| formula | space group | case | theory | remark | result |
|---|---|---|---|---|---|
| half-Heusler LiZnAs | - | - | DFT-PBEsol | doubtful | mean electronic relative permittivity 13.46; long-wavelength refractive index (mean over directions) 3.670 |
| rhombohedral Ba2SrPt3Sb3(10-10) | R32 | d_slab = 9.1 Å | DFT-PBEsol | - | density of states within about 0.2 eV of the Fermi level 0.549 states/eV per atom |